DFT results

Ti6PtAu (Pm-3)
functional: r2SCAN
states at the Fermi level: 0.74 per eV per atom

La12 Ni6 P1 (Im-3)
functional: r2SCAN
states at the Fermi level: 1.14 per eV per atom

Mn1 N1 Ni2 Rh1 (P4/mmm)
functional: r2SCAN
states at the Fermi level: 0.69 per eV per atom

Ga1 Rh1 Sc1 (P-62m)
functional: r2SCAN
states at the Fermi level: 0.59 per eV per atom

Al3 Ba4 Si1 (Pmm2)
functional: r2SCAN
states at the Fermi level: 0.33 per eV per atom

Ni5 Sc4 Zn1 (P4/mmm)
functional: r2SCAN
states at the Fermi level: 0.56 per eV per atom

Mg4 Ni1 (Ibam)
functional: r2SCAN
states at the Fermi level: 0.35 per eV per atom

Pa1 S6 Sn2 Tl2 (C2/m)
functional: r2SCAN+rVV10
states at the Fermi level: 0.47 per eV per atom

Ca3 Rh3 Zn8 (Immm)
functional: r2SCAN
states at the Fermi level: 0.39 per eV per atom

Ho1 Pd1 Zn1 (P-62m)
functional: r2SCAN
states at the Fermi level: 0.68 per eV per atom

La3 Sn2 Zn3 (Cmcm)
functional: r2SCAN
states at the Fermi level: 0.59 per eV per atom

C1 Ga1 Nb1 Ta1 (P-3m1)
functional: r2SCAN
states at the Fermi level: 0.39 per eV per atom

Ca1 Mg1 Pd1 (P-62m)
functional: r2SCAN
states at the Fermi level: 0.35 per eV per atom

Ni5 Pt7 (Pmm2)
functional: r2SCAN
states at the Fermi level: 0.61 per eV per atom

Cr2 Se3 (P-1)
functional: r2SCAN
states at the Fermi level: 0.049 per eV per atom

Ge1 Ni1 Zr4 (I422)
functional: r2SCAN
states at the Fermi level: 1.03 per eV per atom

Cu1 Ti2 W1 (Fm-3m)
functional: r2SCAN
states at the Fermi level: 0.72 per eV per atom

TaNb14Rh (Cmmm)
functional: r2SCAN
states at the Fermi level: 1.14 per eV per atom

Ba2Au7Zn12 (P-6)
functional: r2SCAN
states at the Fermi level: 0.27 per eV per atom

Au4InBi (Cmcm)
functional: r2SCAN
states at the Fermi level: 0.30 per eV per atom

Ba1 Rh1 S2 (Cmcm)
functional: r2SCAN+rVV10
states at the Fermi level: 0.46 per eV per atom

Zr3Ti2Zn3 (Immm)
functional: r2SCAN
states at the Fermi level: 0.57 per eV per atom

Mg1 Pd9 Ti2 (P4/mmm)
functional: r2SCAN
states at the Fermi level: 0.57 per eV per atom

Cu2 Ge2 Nd1 (I4/mmm)
functional: r2SCAN
states at the Fermi level: 0.24 per eV per atom